DFT results

formula	space group	case	theory	remark	conduction band minimum below the vacuum level [eV]
Sr₃Cu₂O₅	Immm	(010) slab, 7.8 Å slab	HSE06	-	3.51
YNiF₅	C2/c	(110) slab, 10.1 Å slab	r2SCAN	not the ground state	5.18
Hf₃Se₄Te₂	C2/m	2D sheet, number of layers: 1	r2SCAN	-	4.83
CaCdPH	P6₃mc	(112̄0) slab, 10.5 Å slab	BEEF-vdW	-	3.11
MgZn₂O₃	P3̄m1	(101̄0) slab, 5.2 Å slab	LDA	-	4.88
VOF₃	P2₁/c	2D sheet, number of layers: 1	HSE06+D3(BJ)	-	5.78
MgCd₅Te₆	Cm	(010) slab, 13.7 Å slab	r2SCAN	-	3.81
PbI₂	P3m1	2D sheet, 3-layer slab	LDA	-	4.22
BeTl₂SiTe₄	-	(100)-cut slab, slab thickness of about 8 Å, surface indexed in the ordered cell	HSE06	-	4.66
CdO	Pm3̄n	(111) slab, 7.2 Å slab	BLYP	-	4.52
Li2CaI4	C2/m	(110) surface, 4.3 Å film	LDA	-	3.02
Cs₅HF₄	I4/m	(110) slab, 20.1 Å slab	optPBE-vdW	-	1.45